Zn₃Sn₃SbP₅ (Cm, #8)
functional: r2SCAN
density of states N(E) averaged over approximately E_F ± 0.4 eV: 0.098 states/eV per atom
energy relative to the composition-weighted average of ZnSnP₂ and ZnSnSb₂ in their R3m forms: 34.86 meV atom⁻¹

Y₈Si₅C (I4̄, #82), +1.2% (001) biaxial strain
functional: WC
density of states N(E) averaged over approximately E_F ± 0.4 eV: 0.425 states/eV per atom

TiVIr₂O₈ (Immm, #71)
functional: PBEsol+U
density of states N(E) averaged over approximately E_F ± 0.4 eV: 0.377 states/eV per atom
spin polarization near the Fermi level: -1.27 %
highest spin magnetic moment among all atomic sites: 1.119 Bohr magnetons

Ga5AlN4As2 (P3m1)
functional: HSE06
density of states N(E) averaged over approximately E_F ± 0.4 eV: 0.073 states/eV per atom

Ti₆AlSiC₄ (P6̄m2, #187)
functional: HSE06
density of states N(E) averaged over approximately E_F ± 0.4 eV: 0.242 states/eV per atom

Ca2Ag6AlGa3 (P-6m2)
functional: r2SCAN
density of states N(E) averaged over approximately E_F ± 0.4 eV: 0.367 states/eV per atom

BaSr₄Mg (P4/mmm, #123)
functional: r2SCAN
density of states N(E) averaged over approximately E_F ± 0.4 eV: 1.243 states/eV per atom
largest normal-mode wavenumber at the simulation cell's Brillouin-zone center: 165.4 cm^-1

NiCo (Fddd)
functional: r²SCAN+rVV10
density of states N(E) averaged over approximately E_F ± 0.4 eV: 0.820 states/eV per atom
spin polarization near the Fermi level: -67.98 %
highest spin magnetic moment among all atomic sites: 1.962 Bohr magnetons
experiment: NiCo (Fm-3m): ordered moment 1.8 μB (for Co, neutron diffraction)

Ti₈Fe₃Ni (P422, #89)
functional: PBEsol
density of states N(E) averaged over approximately E_F ± 0.4 eV: 1.246 states/eV per atom
C11: 185.0 GPa
C12: 186.1 GPa
C13: 91.53 GPa
C33: 262.0 GPa
C44: 30.35 GPa

ordered NbSi₀.₇₅Ge₀.₂₅Se (I4̄2m, #121)
functional: optB88-vdW
density of states N(E) averaged over approximately E_F ± 0.4 eV: 0.449 states/eV per atom

Sc₂MnAgC (P4/mmm, #123), uniaxially strained by +1.5% along [001]
functional: WC
density of states N(E) averaged over approximately E_F ± 0.4 eV: 0.657 states/eV per atom
highest spin magnetic moment among all atomic sites: 3.003 Bohr magnetons

Pd4Cu (Fmmm)
functional: WC
density of states N(E) averaged over approximately E_F ± 0.4 eV: 1.456 states/eV per atom

SrSi₂ (strontium disilicide) (P3̄m1, #164)
functional: rSCAN
density of states N(E) averaged over approximately E_F ± 0.4 eV: 0.195 states/eV per atom

Co₂CuAl₂ (Cm, #8)
functional: HSE06
density of states N(E) averaged over approximately E_F ± 0.4 eV: 0.258 states/eV per atom
spin polarization near the Fermi level: -1.61 %
highest spin magnetic moment among all atomic sites: 1.898 Bohr magnetons

ordered Ge₀.₈Sn₀.₁Si₀.₁ (Cm, #8)
functional: rev-vdW-DF2
density of states N(E) averaged over approximately E_F ± 0.4 eV: 0.053 states/eV per atom

GdTmIn (P6₃/mmc, #194)
functional: HISS
density of states N(E) averaged over approximately E_F ± 0.4 eV: 0.276 states/eV per atom
spin polarization near the Fermi level: -5.22 %
highest spin magnetic moment among all atomic sites: 7.087 Bohr magnetons

MoSi₅Ge₆ (P3m1, #156)
functional: HSE06
density of states N(E) averaged over approximately E_F ± 0.4 eV: 0.207 states/eV per atom

TaNb₅C₆ (P6̄, #174)
functional: PBEsol
density of states N(E) averaged over approximately E_F ± 0.4 eV: 0.557 states/eV per atom
G_Hill: 87.31 GPa
Young's modulus (Voigt–Reuss–Hill average): 235.8 GPa
largest normal-mode wavenumber at the simulation cell's Brillouin-zone center: 783.7 cm^-1
VRH Poisson's ratio: 0.350
isotropic aggregate V_P: 6.746 km/s

Ti₂VC₃ (P4/mmm, #123)
functional: r²SCAN+SOC
density of states N(E) averaged over approximately E_F ± 0.4 eV: 0.329 states/eV per atom

Ag₈BC₃ (Pm3̄m, #221)
functional: HSE06
density of states N(E) averaged over approximately E_F ± 0.4 eV: 0.411 states/eV per atom

NbVAl (Imma, #74)
functional: N12
density of states N(E) averaged over approximately E_F ± 0.4 eV: 0.903 states/eV per atom

HfWO₄ (I4₁md, #109)
functional: SOGGA
density of states N(E) averaged over approximately E_F ± 0.4 eV: 0.379 states/eV per atom

TaAu₂ (P6/mmm, #191)
functional: LDA
density of states N(E) averaged over approximately E_F ± 0.4 eV: 0.305 states/eV per atom
largest normal-mode wavenumber at the simulation cell's Brillouin-zone center: 200.9 cm^-1

TiCoAl₂ (Cmmm, #65)
functional: rev-vdW-DF2
density of states N(E) averaged over approximately E_F ± 0.4 eV: 0.762 states/eV per atom